Calculations on the vapor-phase ligand metathesis of WBr5 with Si2H6 giving WHBr4 and SiH3SiH2Br with ωB97M-V//ωB97X-D3(BJ) (remark: not checked against measurements; strong spin-orbit coupling is left out) yield an enthalpic barrier at 298 K from infinitely separated reactants along the doublet reaction path of 42.5 kJ mol⁻¹.
With LAK on r²SCAN geometries, we obtain for an O atom (bonded to 1 Ga and 2 Zn; 3.74 Å from the defect) at an O vacancy holding one H (charge +1; as H on metal; the missing O was bonded to 3 In; nearest metals In at 1.9 Å, In at 2.1 Å, In at 2.1 Å, Zn at 3.2 Å and Zn at 3.4 Å) in low-density amorphous InGaZnO$_4$ (4.75 g/cm³) (remark: such values missed their lab check; a learned potential made the glass) a nuclear quadrupole coupling constant C_Q of ¹⁷O of 4.30 MHz.